Calculated properties

| formula | space group | system | functional | remark | surface energy [J/m²] |
|---|---|---|---|---|---|
| tetragonal MgTaRh2(110) slab | No. 123 | 8.6 Å film | PBEsol | - | 2.01 |
| TaNiCu | P-6m2 | (11-20) surface, 6.2 Å film | HSE06 | doubtful: it includes the strain energy of another functional's geometry | 2.49 |
| orthorhombic Ca2Au2Cu(100) slab | No. 71 | 4.2 Å film | TM | doubtful: it includes the strain energy of another functional's geometry | 1.08 |
| monoclinic HfTi4MoN6(110) slab | No. 12 | 8.6 Å film | r²SCAN+rVV10 | - | 2.53 |
| trigonal CeAl2Ge2(11-20) slab | No. 164 | 8.5 Å film | MS-PBEl | doubtful: it includes the strain energy of another functional's geometry | 0.94 |
| trigonal Ni2AgAl3(11-20) slab | No. 156 | 8.3 Å film | r²SCAN | - | 1.43 |
| orthorhombic LaRu2GeN(100) slab | No. 63 | 3.9 Å film | r²SCAN+SOC | doubtful: it includes the strain energy of another functional's geometry | 1.56 |
| monoclinic Ta9Nb2(110) slab | No. 12 | 8.9 Å film | HSE06 | doubtful: it includes the strain energy of another functional's geometry | 2.74 |
| monoclinic In5Se(010) slab | No. 8 | 5.8 Å film | SOGGA | doubtful: it includes the strain energy of another functional's geometry | 0.45 |
| GdCd2 | P6/mmm | (11-20) surface, 9.8 Å film | SevenNet-0 (machine-learned potential) | - | 0.62 |
| tetragonal K4AgCl5(100) slab | No. 79 | 19.1 Å film | r²SCAN+D4 | doubtful: it includes the strain energy of another functional's geometry | 0.24 |
| tetragonal Zr3Te(110) slab | No. 123 | 7.8 Å film | SCAN+rVV10 | doubtful: it includes the strain energy of another functional's geometry | 1.52 |
| monoclinic InAl3As3Sb(010) slab | No. 8 | 6.3 Å film | r²SCAN+D3(BJ) | doubtful: it includes the strain energy of another functional's geometry | 0.87 |
| tetragonal Cu4MnTe4(001) slab | No. 121 | 11.8 Å film | r²SCAN | doubtful: it includes the strain energy of another functional's geometry | 0.52 |
| tetragonal TaMoO4(110) slab | No. 109 | 4.9 Å film | r²SCAN | - | 1.57 |
| Sn5Se5S | C2/m | (100) surface, 6.1 Å film | r²SCAN | - | 0.57 |
| tetragonal CdZn2O3(100) slab | No. 119 | 6.6 Å film | WC | doubtful: it includes the strain energy of another functional's geometry | 1.13 |
| tetragonal AuGeP2(110) slab | No. 122 | 7.8 Å film | r²SCAN+SOC | doubtful: it includes the strain energy of another functional's geometry | 0.59 |
| RhNi3 | Pm-3m | (111) surface, 4.1 Å film | HSE06 | doubtful: it includes the strain energy of another functional's geometry | 1.49 |
| La3NOS2 | C2/m | (100) surface, 7.8 Å film | PBEsol | - | 1.30 |
| cubic TaW(110) slab | No. 227 | 6.8 Å film | EAM (force field) | - | 2.29 |
| tetragonal MnPdAl2(110) slab | No. 123 | 8.0 Å film | LDA | doubtful: it includes the strain energy of another functional's geometry | 2.04 |
| monoclinic InAlS2(110) slab | No. 12 | 5.1 Å film | HSE06 | doubtful: it includes the strain energy of another functional's geometry | 0.15 |
| cubic ZrAgZn2(110) slab | No. 225 | 6.8 Å film | r²SCAN+SOC | - | 1.47 |
| monoclinic CaTl2I4(100) slab | No. 12 | 13.0 Å film | HSE06 | doubtful: it includes the strain energy of another functional's geometry | 0.04 |
| trigonal Ba2Ag6In(10-11) slab | No. 164 | 8.2 Å film | BLYP | doubtful: it includes the strain energy of another functional's geometry | 0.55 |
| monoclinic Co2SnGe(001) slab | No. 14 | 13.4 Å film | HSE06 | doubtful: it includes the strain energy of another functional's geometry | 2.25 |
| orthorhombic GaAl2As3(100) slab | No. 31 | 4.0 Å film | HSE06 | - | 0.61 |
| tetragonal FrCdP(100) slab | No. 129 | 20.2 Å film | PBEsol | - | 0.41 |
| trigonal Rb2NaIrCl6(11-20) slab | No. 164 | 14.0 Å film | r²SCAN | - | 0.18 |
| NbNiAl2 | I-4m2 | (100) surface, 3.8 Å film | MS1 | doubtful: it includes the strain energy of another functional's geometry | 1.83 |
| orthorhombic Cu2AlTeSe2(110) slab | No. 36 | 11.9 Å film | HISS | doubtful: it includes the strain energy of another functional's geometry | 0.40 |